Calculated properties

At the GGA-PBEsol level, substitutional Mo on W sites at the (103)[010] symmetric tilt grain boundary of C11b-WSi2 (area per solute atom of 1.00 nm²) (remark: not checked against measurements) shows a Rice-Wang change in the work of separation per solute atom (negative if embrittling) (solute at its most stable site on either fracture surface) of -0.17 eV.

At the r²SCAN level, Mn on the Ti site at the (131) twin boundary in C54 TiSi2 (one solute atom per 0.73 nm², Miller indices for the setting with short a, intermediate b and long c) (remark: not checked against measurements) shows a Rice-Wang change in the work of separation per solute atom (negative if embrittling) (solute at its most stable site on either fracture surface) of -0.71 eV, a change in the work of separation per area (solute at its most stable site on either fracture surface) of -0.16 J/m² and a free-surface segregation energy from a substitutional site in bulk TiSi2 (negative if bound) (solute at its most stable site on either fracture surface) of -1.01 eV.

According to RPBE, Ge at the Mo/TiN coincidence phase boundary, (110) plane of Mo against the N-terminated (111) plane of TiN (0.98 nm² of interface per solute atom, surface cell ratio 14:13, relative rotation 0.8°, residual TiN strain 0.2% / -2.7%) (remark: the same calculation in r2SCAN missed its lab check; an idealized interface, with no sites tried inside the TiN; the fracture surfaces are metastable) has a Rice-Wang change in the work of separation per solute atom (negative if embrittling) (solute on the TiN fracture surface) of -1.50 eV.

At the rev-vdW-DF2 level, Cl at the coincidence interface of Mo(110) with two sheets of graphene (one solute atom per 1.12 nm², matched at 16:22 surface cells, rotated by 6.2°, graphene strained by -0.1% and -2.6%) (remark: the same calculation in r2SCAN missed its lab check; an idealized interface, with no sites tried inside the graphene; a lower, rearranged form isn't counted) shows a Rice-Wang change in the work of separation per solute atom (negative if embrittling) (solute on the graphene fracture surface) of 0.54 eV.

According to GGA-PBEsol, the W (bcc) grain boundary (Σ3, twist, (110) plane) with Si solute (area per solute atom of 0.85 nm²) (remark: only its sign in r2SCAN was checked against measurements) has a Rice-Wang change in the work of separation per solute atom (negative if embrittling) (solute at its most stable site on either fracture surface) of -1.28 eV.

According to RPBE+D4, W substituting for Cu at the coincidence interface of Al-terminated θ-CuAl2(001) with two sheets of graphene (one solute atom per 1.08 nm², matched at 3:20 surface cells, rotated by 15°, graphene strained by 3.5% and -0.4%) (remark: the same calculation in r2SCAN missed its lab check; an idealized interface, with no sites tried inside the graphene; its dispersion energy is unsure; its electronic state is unsure) has a Rice-Wang change in the work of separation per solute atom (negative if embrittling) (solute on the CuAl2 fracture surface) of 0.07 eV.

According to r²SCAN, Ar at the Σ3 (110) twist grain boundary in bcc Mo (one solute atom per 0.84 nm²) (remark: only its sign was checked against measurements) has a Rice-Wang change in the work of separation per solute atom (negative if embrittling) (solute left where the cleavage finds it) of -6.35 eV and a change in the work of separation per area (solute left where the cleavage finds it) of -1.21 J/m².

At the RPBE level, interfacial Cu replacing Al in the CSL-matched interface of bcc Ta(110) with NiAl(110) (solute coverage 1 atom per 0.70 nm², 2:3 coincidence cell, 0° rotation, Ta strained 0.1% and 0.1%) (remark: the same calculation in r2SCAN missed its lab check; an idealized interface, with no sites tried inside the Ta; the conductor would break within itself first) shows a Rice-Wang change in the work of separation per solute atom (negative if embrittling) (solute on the NiAl fracture surface) of 0.19 eV.

According to r²SCAN, O incorporated interstitially at the interface of a commensurate heterostructure of tetragonal MoSi2(110) and N-terminated WC-type TaN(0001) (0.71 nm² of interface per solute atom, surface cell ratio 4:9, relative rotation 0.1°, residual TaN strain 2.8% / 2.5%) (remark: this method missed its lab check; an idealized interface, with no sites tried inside the TaN; the fracture surfaces are metastable; the host has moments that may be an artifact) has a Rice-Wang change in the work of separation per solute atom (negative if embrittling) (solute on the MoSi2 fracture surface) of -0.84 eV and a change in the work of separation per area (solute on the MoSi2 fracture surface) of -0.19 J/m².

According to GGA-PBEsol, interstitial H at the Al-terminated θ-CuAl2(001)/N-terminated WC-type TaN(0001) coincidence interface (1.08 nm² of interface per solute atom, surface cell ratio 3:15, relative rotation 15°, residual TaN strain 0.1% / -3.7%) (remark: the same calculation in r2SCAN missed its lab check; an idealized interface, with no sites tried inside the TaN; the fracture surfaces are metastable; the conductor would break within itself first) has a Rice-Wang change in the work of separation per solute atom (negative if embrittling) (solute on the TaN fracture surface) of -1.15 eV.

At the r²SCAN level, cobalt at the Σ9 (114)[1-10] symmetric tilt grain boundary in fcc iridium (area per solute atom of 1.25 nm²) (remark: only its sign was checked against measurements; the parted cell's thin grains changed as it relaxed) shows a Rice-Wang change in the work of separation per solute atom (negative if embrittling) (solute at its most stable site on either fracture surface) of -0.36 eV and a change in the work of separation per area (solute at its most stable site on either fracture surface) of -0.05 J/m².

According to GGA-PBEsol, grain-boundary S in fcc Au, S11 (113)[1-10] symmetric tilt boundary (area per solute atom of 0.71 nm²) (remark: only its sign in r2SCAN was checked against measurements) has a Rice-Wang change in the work of separation per solute atom (negative if embrittling) (solute left where the cleavage finds it) of -1.47 eV.

According to GGA-PBEsol, Al on the Mo site at the tetragonal MoSi2(110)/Si-terminated 3C-SiC(111) coincidence interface (0.71 nm² of interface per solute atom, surface cell ratio 4:9, relative rotation 0.1°, residual SiC strain -2% / -2.3%) (remark: the same calculation in r2SCAN missed its lab check; an idealized interface, with no sites tried inside the SiC; includes a transfer of charge that parted faces wouldn't have) has a Rice-Wang change in the work of separation per solute atom (negative if embrittling) (solute on the SiC fracture surface) of -1.38 eV.

At the GGA-PBEsol level, substitutional Cl on a Sc site at the metastable Al3Sc(111)/N-terminated wurtzite AlN(000-1) coincidence interface (1.16 nm² of interface per solute atom, surface cell ratio 4:13, relative rotation 13.9°, residual AlN strain 3.2% / 3.2%) (remark: the same calculation in r2SCAN missed its lab check; an idealized interface, with no sites tried inside the AlN; the clean interface may be only metastable; the conductor would break within itself first; the fracture surfaces are metastable) shows a Rice-Wang change in the work of separation per solute atom (negative if embrittling) (solute on the Al3Sc fracture surface) of -1.66 eV.

According to r²SCAN, the Cu(111)/bcc Ta(110) CSL heterointerface containing Br (solute coverage 1 atom per 0.78 nm², 14:10 coincidence cell, 10.2° rotation, Ta strained 3.1% and -2.7%) (remark: this method missed its lab check; an idealized interface, with no sites tried inside the Ta; the conductor would break within itself first) has a Rice-Wang change in the work of separation per solute atom (negative if embrittling) (solute on the Cu fracture surface) of -3.43 eV and a change in the work of separation per area (solute on the Cu fracture surface) of -0.71 J/m².

At the GGA-PBEsol level, NiSi2 (fluorite, C1), Σ11 (113)[1-10] symmetric tilt GB, Ta on Si site (area per solute atom of 0.72 nm²) (remark: not checked against measurements; the cut leaves faces that lie above the crystal's plain ones) shows a Rice-Wang change in the work of separation per solute atom (negative if embrittling) (solute left where the cleavage finds it) of 2.29 eV.